First-principles data

| compound | symmetry | system | method | remark | result |
|---|---|---|---|---|---|
| monoclinic Sn3GeC4 | Pm | - | DFT (PBE) | - | atomic volume 15.9 A^3/atom |
| wurtzite CdTe (10-10) surface | - | 16.2 Å film | DFT (PBE) | - | surface energy 0.18 J/m² |
| tetragonal ZrHfGe2O8 | I-4 | neutral O-site vacancy (VO) (site 2 of 2), 24-atom cell, from the pure elements | DFT (PBE) | - | E_f 3.81 eV |
| hexagonal BiNa3 | P6_3/mmc | neutral Bi self-interstitial (Bi(i)), 24-atom cell, Bi-rich | DFT (LDA) | doubtful: it includes the strain energy of another functional's geometry | E_f 0.05 eV |
| hexagonal Ca2SbBr | P-6m2 | - | SCAN | doubtful: it includes the strain energy of another functional's geometry | formation energy per atom -1.47 eV/atom |
| orthorhombic TiB (001) surface | Pnma | 9.1 Å film | DFT (PBEsol) | - | mean NN distance 2.014 Å; slab thickness between the outermost nuclei 7.965 Å; shortest interatomic distance 1.740 Å |
| CsGaS2-mC16 | C2/c | neutral S vacancy, 32-atom cell, from the pure elements | DFT (LDA) | doubtful: it includes the strain energy of another functional's geometry | E_f 2.69 eV |
| orthorhombic SnZrSe4 | Imma | - | MS2 | - | DOS within ~0.4 eV of EF 0.179 states/eV per atom |
| InAs | - | film, in (110) orientation,, about 9 Å thick, with P for the outermost As | DFT (PBEsol) | - | EA 4.22 eV |
| tetragonal AgZnPt2 | P4/mmm | - | WC | - | DOS within ~0.4 eV of EF 0.475 states/eV per atom |
| monoclinic Ge5SiN8 | Pm | Bi substitutional on Ge (BiGe) (site 1 of 5), 1 in 10 | B3LYP | - | calculated E_LUMO − E_HOMO 0.000 eV |
| trigonal ScGe2SbTe5 | P3m1 | neutral Te-site vacancy (VTe) (next to 3 Sc), 36-atom cell | rVV10 | - | calculated largest eigenvalue gap in the neighborhood of the Fermi level 0.584 eV; calculated E_LUMO − E_HOMO 0.000 eV |
| orthorhombic W2Ti (100) surface | Fmmm | 4.7 Å film | DFT (r2SCAN) | doubtful: it includes the strain energy of another functional's geometry | surface energy 3.29 J/m² |
| theta-TaN | P-6m2 | (11-20) surface, 5.8 Å film | DFT (PBE) | - | surface energy 3.11 J/m² |
| orthorhombic VNbP2 (010) surface | Imm2 | 6.6 Å film | DFT (PBE) | - | surface energy 2.17 J/m² |
| rhombohedral Fe2O3 (0001) surface | R-3c | 8.8 Å film | DFT (PBEsol) | - | mean NN distance 1.834 Å; slab thickness between the outermost nuclei 7.511 Å; shortest interatomic distance 1.799 Å |